DFT (PBEsol) gives a (10-10)-oriented CSi₂ surface in #164 (8.3 Å film) a work function of 4.87 eV.